{"formula": "MoSi2-type FeAl2", "case": "neutral H at an interstitial site (H(i)), 27-atom supercell, elemental reference states", "xc": "MS2", "remark": "doubtful: it includes the strain energy of another functional's geometry", "formation energy [eV]": 0.94}
{"formula": "tetragonal WSi2", "sg": "I4/mmm", "case": "neutral vacancy on the W sublattice (VW), 27-atom supercell at -0.5% equibiaxial strain parallel to (001), W-rich growth conditions", "xc": "DFT (LDA)", "remark": "doubtful: it includes the strain energy of another functional's geometry", "formation energy [eV]": 3.39}
{"formula": "CoNi2Si6", "sg": "P-3m1", "case": "neutral vacancy on the Si sublattice (VSi) (next to 4 Ni), 36-atom supercell, elemental reference states", "xc": "DFT-PBE", "remark": "doubtful", "formation energy [eV]": 1.11}
{"formula": "PdAuSn8", "sg": "C2", "case": "neutral H at an interstitial site (H(i)), 30-atom supercell, elemental reference states", "xc": "DFT-PBE", "formation energy [eV]": 0.71}
{"formula": "Hf2Zr3N5", "sg": "C2/m", "case": "neutral H interstitial, 30-atom cell, from the pure elements", "xc": "SevenNet-0 (machine-learned potential)", "formation energy [eV]": 0.77}
{"formula": "NbTi3Si3Ge", "sg": "Pm", "case": "neutral H at an interstitial site (H(i)), 32-atom supercell, elemental reference states", "xc": "DFT-PBE", "remark": "doubtful: it includes the strain energy of another functional's geometry", "formation energy [eV]": 0.27}
{"formula": "CaCo2As2", "sg": "I4/mmm", "case": "neutral As on the Co site (AsCo), 25-atom supercell, elemental reference states", "xc": "DFT-PBEsol", "formation energy [eV]": 2.46}
{"formula": "HfSnO4", "sg": "Cmmm", "case": "neutral vacancy on the O sublattice (VO) (next to 1 Hf and 2 Sn), 24-atom supercell, elemental reference states", "xc": "DFT-r2SCAN", "remark": "doubtful: it includes the strain energy of another functional's geometry", "formation energy [eV]": 4.97}
{"formula": "NbSi2", "sg": "P3212", "case": "neutral Si-on-Nb antisite, 27-atom cell, Nb-rich", "xc": "DFT-PBEsol", "formation energy [eV]": 5.21}
{"formula": "KSnAs", "sg": "P6_3mc", "case": "neutral vacancy on the K sublattice (VK), 24-atom supercell, elemental reference states", "xc": "DFT-PBEsol", "formation energy [eV]": 1.67}
{"formula": "Ge2Si3", "sg": "Cm", "case": "neutral Si-on-Ge antisite (next to 4 Ge), 30-atom cell, Si-rich", "xc": "DFT (LDA)", "remark": "doubtful: it includes the strain energy of another functional's geometry", "formation energy [eV]": 0.10}
{"formula": "HfNi2Si2", "sg": "I4/mmm", "case": "neutral Hf on the Ni site (HfNi), 25-atom supercell, elemental reference states", "xc": "DFT-r2SCAN", "formation energy [eV]": 2.82}
{"formula": "NbMoSe4", "sg": "P-3m1", "case": "neutral H at an interstitial site (H(i)), 36-atom supercell, elemental reference states", "xc": "PET-OMat-S (machine-learned potential)", "remark": "doubtful: it includes the strain energy of another functional's geometry", "formation energy [eV]": 0.59}
{"formula": "ε-GaSe", "case": "neutral Ga on the Se site (GaSe) (site 1 of 2), 32-site supercell, μ_Ga at the Ga-rich limit", "xc": "MACE-MPA-0+D3(BJ) (machine-learned potential)", "formation energy [eV]": 1.50}
{"formula": "TaRuCo2", "sg": "P4/mmm", "case": "neutral Co vacancy, 32-atom cell, from the pure elements", "xc": "PET-OMat-S (machine-learned potential)", "formation energy [eV]": 1.95}
{"formula": "SrCu2Sb2", "sg": "P4/nmm", "case": "neutral vacancy on the Sb sublattice (VSb) (4-fold site), 30-atom supercell, elemental reference states", "xc": "PET-OMat-S (machine-learned potential)", "formation energy [eV]": 0.48}
{"formula": "Cd2MgZnS3Te", "sg": "Pm", "case": "neutral Cd on the Zn site (CdZn), 32-atom supercell, elemental reference states", "xc": "PBEsol+D3(BJ)", "remark": "doubtful: it includes the strain energy of another functional's geometry", "formation energy [eV]": 0.13}
{"formula": "Mg4SnSiO8", "sg": "F-43m", "case": "neutral Si on the Mg site (SiMg), 28-atom supercell, elemental reference states", "xc": "DFT-PBE", "formation energy [eV]": 3.94}
{"formula": "NiGaS2Br2", "sg": "Pmm2", "case": "neutral S vacancy (site 2 of 2), 24-atom cell, from the pure elements", "xc": "rVV10", "formation energy [eV]": 0.94}
{"formula": "Hf2CO", "sg": "R-3m", "case": "neutral vacancy on the Hf sublattice (VHf), 28-atom supercell, elemental reference states", "xc": "MACE-MPA-0 (machine-learned potential)", "formation energy [eV]": 2.48}
{"formula": "wurtzite GaN", "sg": "P63mc", "case": "neutral O interstitial, 36-atom cell, Ga-rich", "xc": "MACE-MPA-0 (machine-learned potential)", "formation energy [eV]": 1.45}
{"formula": "NbMo2TaS8", "sg": "P-6m2", "case": "neutral S on the Mo site (SMo), 36-atom supercell, elemental reference states", "xc": "DFT-r2SCAN", "remark": "doubtful: it includes the strain energy of another functional's geometry", "formation energy [eV]": 6.08}
{"formula": "Fe", "sg": "I4/mmm", "case": "neutral lattice vacancy (VFe), 32-atom supercell, elemental reference states", "expt.": "Fe (α, Im-3m): vacancy formation energy = 1.6 eV (ferromagnetic)", "xc": "DFT-PBE", "formation energy [eV]": 2.05}
{"formula": "rock salt LuS", "case": "neutral B at an interstitial site (B(i)), 32-site supercell, μ_Lu at the Lu-rich limit", "xc": "DFT-PBE", "remark": "doubtful", "formation energy [eV]": 3.42}